Computed values

| compound | symmetry | case | theory | remark | result |
|---|---|---|---|---|---|
| diamond cubic silicon | Fd3̄m | molybdenum on a lattice site, charge 0, spin 1, about Td symmetry | HSE06 | - | sum of Mo atomic spin populations 1.85 electrons; sum of Si atomic spin populations 0.15 electrons |
| a-InGaZnO (In:Ga:Zn = 1:3:2) | - | 14 O atoms (those within 4 Å of the defect) at an O vacancy holding two H (charge 0; as two H on metals; the missing O was bonded to 2 Ga and 1 Zn; nearest metals Ga at 1.7 Å, Zn at 2.0 Å, Ga at 2.0 Å, Ga at 3.1 Å and In at 3.4 Å) | r2SCAN | not checked against measurements; a learned potential made the glass | initial-state ⟨E_B(defect) − E_B(no defect)⟩ for the O 1s level of the same atoms 0.03 eV |
| the reaction HI* → H* + I* on Al-terminated θ-CuAl2(001) precovered with 13.7 O per nm² | - | 1.46 nm² cell | harmonic transition-state theory on optB88-vdW//rev-vdW-DF2 | the same calculation in rev-vdW-DF2 missed its lab check on clean surfaces' barriers; the surface itself rearranges; the layer rearranges into a lower form than its reference; an adsorbed state may be short-lived; the layer has a lower arrangement that the search missed; the barrier may be far too high, as the path may not begin at the reactant's lowest pose; the saddle has no imaginary mode on a rigid slab; counts from the reactant's rearranged layer; the top may be too high, as its layer is in a higher form than the reactant's; may include a further rebuilding of the surface; the saddle is mainly another motion than the bond's breaking; the reactant is unbound in this method, so this means little | log10(k_f/s⁻¹) at 200 °C 1.0; log10(k_f/s⁻¹) at 300 °C 2.9; log10(k_f/s⁻¹) at 400 °C 4.3 |
| cleavage of the Ge–Ge bond in the Ge cluster model Ge(GeH₃)(OH)₂-GeH₃ by aqueous NH₂O⁻ | - | 3 further explicit waters, etchant at 1 mol/L, associative path | LC-ωPBE-D3(BJ)/SMD//B3LYP-D4 | this method missed its lab check; no saddle was found, so a constrained structure stands in for it | ΔG‡(TS1) vs. separated reactants (Ge–O formation, 25 °C) 19.5 kJ mol⁻¹ |
| the aqueous cleavage of the Zr-O bond of Zr(OH)3-OZr(OH)3 (a cluster model of ZrO2) by HF2⁻ with NH4⁺ | - | 3 further explicit waters, etchant at 1 mol/L, its parts already together, a path on which the metal first binds the new group | ωB97M-V/SMD//B3LYP-D4 | this method missed its lab check; in ωB97M-V/SMD it lies below a neighboring minimum, so is no barrier from that side; includes the metal's uptake of water; the metal may hold too few waters; forms with a further bridge, which can be much lower, were left out | G(TS3, Zr-F forming) − G(separated reactants) at 25 °C -91.7 kJ mol⁻¹; ΔG_TS4 relative to the sum of the isolated reactants (Zr-O scission, T = 25 °C) -106.8 kJ mol⁻¹ |
| Σ11 (554)/(-1-18)[1-10] asymmetric tilt grain boundary in fcc Al | - | - | r2SCAN | this method missed its lab check | grain boundary energy per unit area 0.477 J m-2; ΔV/A 0.26 Å |
| bare Ru(0001) | - | reaction Ru(EtCp)2 → C14H17Ru* + H* (by C-H scission; Ru(EtCp)2 = bis(ethylcyclopentadienyl)ruthenium) at a full inhibitor layer of (dimethylamino)trimethylsilane (bound by SiMe3(NMe2) → SiC5H14N* + ½ H2; 1.9 per nm²), less one molecule per cell,, 1.57 nm² cell, gas at 10 Pa | transition-state theory on r²SCAN+rVV10 | not checked against measurements; an unconfirmed saddle; with estimated vibrations | log10 of the rate constant of the reverse reaction in s⁻¹ at 250 °C 10.8; log10 of the probability of reaction per gas-surface collision at 250 °C 0.0 |
| amorphous In-Ga-Zn oxide (In:Ga:Zn = 4:1:1) | - | O atom (neighbours In at 2.09 Å (which has 4 O), Zn at 2.22 Å (5 O), In at 2.22 Å (5 O), In at 2.28 Å (6 O)), defect-free, quenched sample 4, 1 eV broadening, energy scale calibrated to ZnO's measured peak | r²SCAN with half a core hole | such values missed their lab check; a learned potential made the glass | O K-edge XANES onset energy at σ = 0.25 Mb 531.49 eV; normalized first moment of the O K-edge XAS spectrum over 528–548 eV 537.87 eV; O K-edge XAS peak position (1st of 4 peaks) 533.9 eV; energy of the 2nd of 4 peaks in the O K-edge XANES 535.6 eV; O K-edge XANES peak position (peak 3 of 4) 539.6 eV; position of the 4th of 4 absorption peaks at the O K edge 545.3 eV |
| NH3 adsorbed on Cu(100), with half a layer of Cl in fourfold hollows (c(2×2)) | - | coverage 0.99 per nm², intact | r²SCAN+rVV10 | - | closest nonbonded contact between adsorbate N and surface Cl 3.38 Å; largest N-H bond length change, adsorbed minus free molecule 0.000 Å |
| 4H-SiC(0001) with bilayer-height steps and H termination away from the reaction site | - | reaction F* + H* → HF(g) (recombinative desorption) at an atom of a step's edge and the lower terrace's nearest (C-F and Si-H), 2.62 nm² cell | r²SCAN+rVV10 | this method missed its lab check on barriers | activation barrier 2.56 eV; activation energy of the reverse reaction starting from the adsorbed products 0.80 eV |
| HfO₂ (monoclinic, P21/c) | - | clamped to the polar phase's (011) plane at +3% biaxial strain, in its own lowest orientation | LDA | not checked against measurements | shortest cell edge in the pseudocubic setting 4.850 Å; intermediate pseudocubic lattice constant 4.990 Å; longest pseudocubic lattice parameter 5.338 Å |
| initially clean amorphous InGaZnO₄ after adsorption of 7.7 HCl/nm² | - | 1.16 nm² cell | r²SCAN+rVV10 | a rebuilt layer, which a real surface needn't reach; from a provisional projection; one patch of a glass that a learned potential made | mean Cl-Zn ICOHP (added Cl bonded to 1 Ga and 1 Zn) -1.32 eV; mean Cl-Zn bond order ICOBI (added Cl bonded to 1 Ga and 1 Zn) 0.20; mean Cl-Ga ICOHP (added Cl bonded to 1 Ga and 1 Zn) -5.08 eV; mean Cl-Ga bond order ICOBI (added Cl bonded to 1 Ga and 1 Zn) 0.61 |
| gas-phase reaction Hf(OMe)4(NMe3) → Hf(OMe)4 + NMe3 | - | - | CCSD(T)//PBE0-D3(BJ) | not checked against measurements | bond-breaking enthalpy at 298 K 78.9 kJ mol⁻¹ |
| LuSn₂ | Cmcm | r2SCAN structure, axes c < a < b | LAK | - | G/A (ballistic) across (111) 0.518 ×10¹⁵ S/m² |
| wurtzite AlN with Gd on 16.7% of the cation sites | - | (0001) film at +2% biaxial strain, one quasi-random Al40Gd8N48 cell, uniform polarization reversal through the layered hexagonal structure | r²SCAN+rVV10 | 4f levels left out | transition-state volume per cation 21.66 Å^3; c/a ratio at the transition state 1.402; calculated bandgap energy (at the transition state) 2.25 eV |
| gas-phase DEA channel C₂H₅I + e⁻ → CH₂ICH₂⁻ (as loosely bound fragments) + H | - | parent molecule: iodoethane | r²SCAN-D4//ωB97X-D3(BJ) | not checked against measurements | thermochemical threshold E_th(0 K) 0.79 eV |
| bare Co(0001) | - | surface Co atom (bonded to H and 9 Co; level with the adsorbate-free surface's top heavy atom; one of 6 alike) beside reacted AsH3 (split into As (on Co) and 3 × H (on Co)), coverage 1.19 per nm² | r²SCAN on r²SCAN+rVV10 geometries | other products may be lower | Co Bader charge (ground state) 0.07 e; QTAIM charge of Co in the presence of the core hole, including the hole's charge -0.05 e; local spin magnetic moment on Co in the ground state 1.82 μ_B; m_spin at the Co site (core hole present) 0.46 μ_B; range (max − min) of Co 2p3/2 shifts over like atoms in the initial-state approximation 0.07 eV |
| C₂H₅* dissociation to CH₃CH* and H* on the Mo/N termination of β-Mo₂N(001) | - | - | r²SCAN+rVV10//rev-vdW-DF2 | the same calculation in rev-vdW-DF2 missed its lab check | reaction barrier measured from the adsorbed reactant 0.67 eV |
| Si₃N₄(0001) (β phase, NH₂: 6.0 nm⁻², NH: 6.0 nm⁻²) | - | O atom (in C6O6W; bonded to C, and to Si of the surface) of reacted W(CO)6 (turned into C6H2NO6W (with NH2 from the slab, on Si)), coverage 0.67 per nm² | r²SCAN on r²SCAN+rVV10 geometries | other products may be lower | O Bader charge (ground state) -1.42 e; QTAIM charge of O in the presence of the core hole, including the hole's charge -0.84 e; number of electrons gained by the adsorbate on core-hole formation from Bader analysis, which overestimates the charge transfer 0.25 |
| nickel monoaluminide | Pm3̄m | unsupported (110) film with a thickness of 0.61 nm, made, 3 atomic layers, with 8.6 O atoms/nm² adsorbed in an ordered layer on the top face | r2SCAN | this method missed its lab check on elements' work functions | average work function of the top and bottom surfaces 5.28 eV |
| free-standing α-Ga₂O₃(0001) slab (corundum, R3̄c) with 6 cation layers | - | indexed on a 5.0 × 5.0 × 13.4 Å cell, with 1 H2O taken up on each face per 22 Å² cell | LDA on r²SCAN+rVV10 geometries | not checked against measurements; sensitive to the arrangement of H | absolute difference in E_vac between the top and bottom surfaces 0.01 eV |
| reaction Ti(CH3C(CH3)O)* → Ti* + CH3C(CH3)O* on Si-terminated C49-TiSi2(021) (axes a < c < b) | - | - | r²SCAN+rVV10//rev-vdW-DF2 | this method puts whole depositions too far uphill; the surface itself rearranges | ΔE of reaction with adsorbates at infinite separation 0.75 eV |
| gaseous TeEtCl | - | name: chloro(ethyl)tellurium | ωB97M-V//ωB97X-D3(BJ) | - | tellurium 5p content of the orbital containing the added electron in the relaxed negative ion 69 %; chlorine 3p content of the orbital containing the added electron in the relaxed negative ion 25 %; RMS orbital radius of the additional electron in the relaxed negative ion 2.1 Å |
| a-InGaZnO (In:Ga:Zn = 5:1:6) | - | O atom (neighbours Ga at 1.80 Å (which has 3 O), Zn at 2.08 Å (5 O), Zn at 2.13 Å (4 O); 2.07 Å from the defect) at an O vacancy (charge +1; the missing O was bonded to 1 In, 1 Ga and 2 Zn; nearest metals Ga at 1.6 Å, In at 2.1 Å, Zn at 2.2 Å, Zn at 2.9 Å and Zn at 2.9 Å) | LAK on r²SCAN geometries | not checked against measurements; a learned potential made the glass; it may ionize in a larger cell; this form is never the stable one in HSE06 | contact hyperfine parameter for O-17 -47.8 MHz; smallest-magnitude ¹⁷O A-tensor principal component -31.9 MHz; ¹⁷O hyperfine principal value (intermediate in magnitude) -32.4 MHz; largest-magnitude principal component of the oxygen-17 hyperfine interaction -79.1 MHz |